Computed values

1. bare TiN(100) surface versus an amorphous SiO2 surface with 4.1 OH per nm², initial uptake of tricarbonyl(1,3-cyclohexadiene)ruthenium after the inhibitor butanethiol (100 Pa; a layer with a one-molecule gap in each cell wherever it stays), precursor at 10 Pa: transition-state theory on optB88-vdW//r2SCAN+rVV10 (no better than guessing on published processes) (remark: r2SCAN+rVV10 missed its lab check on sticking probabilities; first steps on ideal surfaces, not a film's selectivity; one patch of a glass that a learned potential made; the limits are for a further step that takes 1 s or no time; the slab has a lower form; this approach missed its lab check on selectivity; uptake on SiO2 may be too low; uptake on TiN(100) is rough) lower bound on log10 of the TiN(100):SiO2 uptake-rate ratio at 150 °C -28.2, lower bound on log10 of the TiN(100):SiO2 uptake-rate ratio at 250 °C -23.0, lower bound on log10 of the TiN(100):SiO2 uptake-rate ratio at 350 °C -19.5, upper limit of log10 of the uptake rate on TiN(100) over that on SiO2 at 150 °C -19.7, upper limit of log10 of the uptake rate on TiN(100) over that on SiO2 at 250 °C -14.6, upper limit of log10 of the uptake rate on TiN(100) over that on SiO2 at 350 °C -12.6